DFT results

At the PET-MAD-S 1.6 (machine-learned potential) level, SnTaSe4 in P2/m, #10 (remark: doubtful: it includes the strain energy of another functional's geometry) shows an E_f of -0.63 eV atom⁻¹.
At the DFT-PBEsol level, TiZrSrBaO6 in Pmm2, #25 shows an E_f of -3.32 eV atom⁻¹.
According to MACE-MPA-0 (machine-learned potential), Al2B4P5N in C222, #21 has an E_f of -0.20 eV atom⁻¹.
According to SevenNet-0+D3(BJ) (machine-learned potential), Bi2MnTe4 in R-3m, #166 has an E_f of -0.22 eV atom⁻¹.